Calculated properties

formula	system	theory	remark	integrated IR absorption intensity per cell, polarised along the surface normal [km/mol]
α-cristobalite SiO2(101) with a single-silanol density of 4.9 nm⁻²	band of the bend of OH bonded to Si (mixed with the Si-O stretch of OH bonded to Si; the lower in wavenumber of 2 such; 3 modes per cell) at the reacting site before the step O-H* + Si(nPr)Cl3 → O-SiCl3* + C3H8, slab model with a cell area of 1.6 nm²	rev-vdW-DF2	not checked against measurements	190
clean Ru(0001) surface	band of the in-plane vibration of H bonded to three Ru (2 modes per cell) at the reacting site before the step F* + H* → HF (earlier: HF dissociates at a bond to H), slab model with a cell area of 1.0 nm²	PBEsol	not checked against measurements	0.0